## Cu2MgSiSeTe3 in Cm
r2SCAN meta-GGA results
hole effective mass mh* harmonically averaged over directions: 0.329 m0

## AgAuCaGeTe4 in I-4
GAM results
remark: doubtful: the gap is so narrow that the bands may be inverted
hole effective mass mh* harmonically averaged over directions: 0.212 m0

## BaCaPBr in R3m
AM05 results
remark: doubtful
hole effective mass mh* harmonically averaged over directions: 0.844 m0

## Sr2Ca2Zn2Bi3As in Cm
r2SCAN meta-GGA results
hole effective mass mh* harmonically averaged over directions: 0.120 m0
maximum zone-centre vibrational frequency of the computational cell: 233.9 1/cm
alloy formation enthalpy from the Cmc21 parent compounds SrCaZnAs2 and SrCaZnBi2: 8.512 meV per atom

## Mg4STeSe2 in Amm2
r2SCAN meta-GGA results
hole effective mass mh* harmonically averaged over directions: 0.524 m0
maximum zone-centre vibrational frequency of the computational cell: 319.7 1/cm
alloy formation enthalpy from the Amm2 parent compounds Mg4STe3 and Mg4SSe3: 18.00 meV per atom

## Hf2GeN4 in I-42d
DFT (PBEsol) results
hole effective mass mh* harmonically averaged over directions: 0.713 m0
isotropic shear modulus μ (Hill approximation): 75.94 GPa
aggregate Young's modulus Y (VRH): 197.2 GPa
maximum zone-centre vibrational frequency of the computational cell: 777.1 1/cm
ν_VRH: 0.298
longitudinal sound velocity vl (polycrystalline): 5.372 km s⁻¹

## Zn2Si2P2SbAs in P1
r2SCAN meta-GGA results
hole effective mass mh* harmonically averaged over directions: 0.208 m0
maximum zone-centre vibrational frequency of the computational cell: 465.1 1/cm
alloy formation enthalpy from the Cc parent compounds ZnSiPAs and ZnSiPSb: 13.69 meV per atom

## Ca3SeC3 in P-6m2
rev-vdW-DF2 results
hole effective mass mh* harmonically averaged over directions: 0.576 m0
isotropic shear modulus μ (Hill approximation): 30.92 GPa
aggregate Young's modulus Y (VRH): 79.47 GPa
C11: 113.7 GPa
C12: 60.47 GPa

## BeHg2Te3 in P3m1
AK13 results
hole effective mass mh* harmonically averaged over directions: 0.180 m0

## Rb3SbF6 in R3
DFT (PBEsol) results
remark: doubtful
hole effective mass mh* harmonically averaged over directions: 6.005 m0

## ScZn3AlO6 in R3m
r2SCAN meta-GGA results
hole effective mass mh* harmonically averaged over directions: 1.194 m0

## Li2CdSiSe4 in I-4
r2SCAN+D3(BJ) results
hole effective mass mh* harmonically averaged over directions: 1.045 m0

## LuSi2NbO8 in I-4m2
DFT-LDA results
remark: doubtful
hole effective mass mh* harmonically averaged over directions: 2.850 m0

## NaSr2AcTeSe3 in Pm
DFT (PBEsol) results
hole effective mass mh* harmonically averaged over directions: 0.608 m0
isotropic shear modulus μ (Hill approximation): 23.91 GPa
aggregate Young's modulus Y (VRH): 60.07 GPa
maximum zone-centre vibrational frequency of the computational cell: 167.8 1/cm
alloy formation enthalpy from the P2/m parent compounds NaSr2AcTe4 and NaSr2AcSe4: 2.849 meV per atom
ν_VRH: 0.256

## RbNaMg2Bi2 in P4mm
DFT (PBEsol) results
remark: doubtful: the gap is so narrow that the bands may be inverted
hole effective mass mh* harmonically averaged over directions: 0.409 m0

## Sn2CN4 in Aea2
r2SCAN+D3(BJ) results
remark: doubtful
hole effective mass mh* harmonically averaged over directions: 2.740 m0